DFT results

At the PET-OMat-S (machine-learned potential) level, IrMoTaMn (space group F4̄3m) shows a longitudinal acoustic velocity (polycrystalline average) of 4.904 km s⁻¹, a polycrystalline shear wave velocity of 2.646 km s⁻¹ and an elastic-constant Debye temperature TD of 354.5 K. At the r2SCAN level, MnRuLaSi₂ (space group I4̄m2) shows a longitudinal acoustic velocity (polycrystalline average) of 5.844 km s⁻¹, a polycrystalline shear wave velocity of 3.447 km s⁻¹ and an elastic-constant Debye temperature TD of 436.0 K. At the PBEsol level, Ir7Sn (space group Fm-3m) shows a longitudinal acoustic velocity (polycrystalline average) of 5.295 km s⁻¹, a polycrystalline shear wave velocity of 2.960 km s⁻¹ and an elastic-constant Debye temperature TD of 400.9 K. According to r2SCAN, YCaSe₂ (space group P4/mmm) has a longitudinal acoustic velocity (polycrystalline average) of 5.108 km s⁻¹, a polycrystalline shear wave velocity of 2.990 km s⁻¹ and an elastic-constant Debye temperature TD of 339.0 K.